We ran HSE on rutile SnO₂ and found that its magnetic moment is 0.00 μB per atom.
We ran r²SCAN+rVV10 on Cd₇(BF₄)₂S₆ (P-4, No. 81) and found that its magnetic moment is 0.00 μB per atom.
When CO₂-I is calculated with r²SCAN, the magnetic moment is 0.00 μB per atom.
We ran r²SCAN on Ti₄Au₃N₂ (P6₃/mmc, No. 194) and found that its magnetic moment is 0.00 μB per atom.
We ran HSE on HfSn₂O₆ (Pmn2₁, No. 31) and found that its magnetic moment is 0.00 μB per atom.
When Sr4SiTeSe (I212121) is calculated with r²SCAN+rVV10, the magnetic moment is 0.00 μB per atom.
When ordered CdTe₀.₇₅Se₀.₂₅ (P6₃mc, No. 186) is calculated with r²SCAN, the magnetic moment is 0.00 μB per atom.
As measured, ZnO (P63mc) has a saturation moment per atom of 0.0045 μB (298 K, defect-induced, 480 nm sputtered oxygen-tuned film; thicker films diamagnetic, SQUID magnetometry). We ran HSE on ZnO (R-3, No. 148) and found that its magnetic moment is 0.00 μB per atom.